DFT results

When orthorhombic H₅PaTc in Immm, orthorhombic is calculated with DFT (r2SCAN), the states at the Fermi level per eV per atom of its element (Pa 6d) is 0.093, the states at the Fermi level per eV per atom of its element (Pa 5f) is 1.03, the states at the Fermi level per eV per atom of its element (Tc 4d) is 0.16 and the states at the Fermi level per eV per atom of its element (H 1s) is 0.007.
When monoclinic Mo₃Nb₆Ru in P2₁/m, monoclinic is calculated with DFT (r2SCAN), the states at the Fermi level per eV per atom of its element (Nb 4d) is 0.47, the states at the Fermi level per eV per atom of its element (Mo 4d) is 0.53 and the states at the Fermi level per eV per atom of its element (Ru 4d) is 0.38.
We ran DFT (r2SCAN) on triclinic Ag₄Au₅Ga in P-1, triclinic and found that its states at the Fermi level per eV per atom of its element (Ag 4d) is 0.045, its states at the Fermi level per eV per atom of its element (Au 5d) is 0.086, its states at the Fermi level per eV per atom of its element (Ga 4s) is 0.12 and its states at the Fermi level per eV per atom of its element (Ga 4p) is 0.48.
When HfNiPdIn in F-43m is calculated with DFT (r2SCAN), the states at the Fermi level per eV per atom of its element (Hf 5d) is 0.86, the states at the Fermi level per eV per atom of its element (Ni 3d) is 0.72, the states at the Fermi level per eV per atom of its element (Pd 4d) is 0.30, the states at the Fermi level per eV per atom of its element (In 5s) is 0.023 and the states at the Fermi level per eV per atom of its element (In 5p) is 0.38.
We ran DFT (r2SCAN) on CeNi4B in P6/mmm and found that its states at the Fermi level per eV per atom of its element (Ce 5d) is 0.44, its states at the Fermi level per eV per atom of its element (Ce 4f) is 1.61, its states at the Fermi level per eV per atom of its element (Ni 3d) is 0.46 and its states at the Fermi level per eV per atom of its element (B 2p) is 0.32.
We ran r²SCAN+rVV10 on BiTeSe4 in P2/m and found that its states at the Fermi level per eV per atom of its element (Bi 6s) is 0.21, its states at the Fermi level per eV per atom of its element (Bi 6p) is 0.035, its states at the Fermi level per eV per atom of its element (Te 5s) is 0.15, its states at the Fermi level per eV per atom of its element (Te 5p) is 0.045 and its states at the Fermi level per eV per atom of its element (Se 4p) is 0.62.
When monoclinic CrSe₅V in P2₁/m, monoclinic is calculated with r²SCAN+rVV10, the states at the Fermi level per eV per atom of its element (Cr 3d) is 0.23, the states at the Fermi level per eV per atom of its element (V 3d) is 0.70 and the states at the Fermi level per eV per atom of its element (Se 4p) is 0.20.
When monoclinic Bi₂La₆Sb₃Te in C2/m, monoclinic is calculated with r²SCAN+rVV10, the states at the Fermi level per eV per atom of its element (La 5d) is 0.34, the states at the Fermi level per eV per atom of its element (La 4f) is 0.046, the states at the Fermi level per eV per atom of its element (Bi 6s) is 0.001, the states at the Fermi level per eV per atom of its element (Bi 6p) is 0.066, the states at the Fermi level per eV per atom of its element (Sb 5s) is 0.001 and the states at the Fermi level per eV per atom of its element (Sb 5p) is 0.054.
We ran DFT (r2SCAN) on orthorhombic AgGa₂Sc in Pnma, orthorhombic and found that its states at the Fermi level per eV per atom of its element (Sc 3d) is 0.31, its states at the Fermi level per eV per atom of its element (Ag 4d) is 0.017, its states at the Fermi level per eV per atom of its element (Ga 4s) is 0.011 and its states at the Fermi level per eV per atom of its element (Ga 4p) is 0.056.
We ran DFT (r2SCAN) on orthorhombic Au₃Pt₅ in Cmmm, orthorhombic and found that its states at the Fermi level per eV per atom of its element (Pt 5d) is 1.13 and its states at the Fermi level per eV per atom of its element (Au 5d) is 0.24.
When tetragonal PtTiV₂ in P4₂/mmc, tetragonal is calculated with DFT (r2SCAN), the states at the Fermi level per eV per atom of its element (Ti 3d) is 0.70, the states at the Fermi level per eV per atom of its element (V 3d) is 0.85 and the states at the Fermi level per eV per atom of its element (Pt 5d) is 0.23.
When monoclinic Fe₃Ge₅La₂ in C2/m, monoclinic is calculated with DFT (r2SCAN), the states at the Fermi level per eV per atom of its element (La 5d) is 0.38, the states at the Fermi level per eV per atom of its element (La 4f) is 0.085, the states at the Fermi level per eV per atom of its element (Fe 3d) is 0.81, the states at the Fermi level per eV per atom of its element (Ge 4s) is 0.039 and the states at the Fermi level per eV per atom of its element (Ge 4p) is 0.18.